Formula & Space group & Case & Method & Remark & Directionally averaged hole effective mass (harmonic mean) [mₑ] \\
\hline
hafnium germanate (HfGeO$_{4}$) & I4$_{1}$/a & - & RPBE & doubtful & 1.477 \\
cubic SrTiO3 & Pm-3m & -3% biaxial strain in the (111) plane & RPBE & - & 1.163 \\